La11Ga20SbO48 (space group F222) was studied in hybrid DFT (HSE06), where its mean atomic volume equals 12.6 Å3/atom.
ZrNi5B2 (space group C2/m) was studied in DFT (r2SCAN), where its magnetic moment equals 0.00 μ_B/atom.
Within r²SCAN+rVV10, a (010)-oriented surface of PbSbO2I (space group Cmcm) is found to have an E_surf of 0.40 J/m^2.
Within band alignment in G0W0 (on r²SCAN's bands), the (100) surface of AgPF6 (space group Fm-3m) (remark: about 0.5 eV less on a face of like energy; the crystal distorts in a learned potential) is found to have a G0W0 ionization potential of the most stable surface of 10.50 eV and a one-shot GW electron affinity at the most stable facet of 2.32 eV.
A (20-1)-oriented surface of La4Co2Sn5 (space group C2/m) was studied in RPBE, where its DFT-RPBE adsorption energy E_ads of H equals -0.74 eV.
ZrGeTe (space group P4/nmm) was studied in DFT (r2SCAN), where its formation energy equals -0.89 eV per atom.
A (111)-oriented surface of Co2AlB2 (space group Cmmm) was studied in DFT (r2SCAN) (remark: on (111), N next to Al, H to Al, B and Co), where its E_a(NH3* dissociation, r2SCAN) equals 1.29 eV, its r²SCAN barrier height E_b for dissociative chemisorption of gaseous NH3 equals 0.32 eV and its energy of the NH3 dissociation transition state with the r2SCAN functional equals 0.324 eV.
Within DFT (r2SCAN), hexagonal Mg2Ni is found to have a modulus of rigidity of 32 GPa and an elastic modulus of 84 GPa.
TlYTe4 (space group P4/nbm) was studied in DFT (r2SCAN), where its density equals 6.57 g/cm³, its decomposition energy ΔE_d (compound minus competing phases) equals 17 meV/atom and its atomization energy per atom equals 3.37 eV per atom.
Within DFT (r2SCAN), the (211) surface of Bi13O20 (space group I23) is found to have an E_surf of 0.46 J/m^2.
Within DFT (r2SCAN), a (11-21)-oriented surface of α-Hf is found to have a work function φ of 3.40 eV. When Hf (hcp, P63/mmc) is measured, the work function is 3.6 eV (polycrystal).
In8BiAs7 (space group F-43m) was studied in r²SCAN+rVV10, where its formation energy equals -0.30 eV per atom.
K2U2O7 (space group P21/c) was studied in DFT (r2SCAN), where its modulus of rigidity equals 36 GPa and its elastic modulus equals 92 GPa.
CePd5As (space group P4/mmm) was studied in DFT (r2SCAN), where its formation energy equals -0.63 eV per atom.
The neutral copper vacancy (V_Cu) in Mg2CuAg (space group P4/mmm) was studied in DFT (r2SCAN), where its net moment change per monovacancy (ΔM_vac) equals 0.00 Bohr magnetons.
Within DFT (r2SCAN), TaCd8Zn7Si16P32 (space group I-4) is found to have a bulk modulus B_0 of 88 GPa.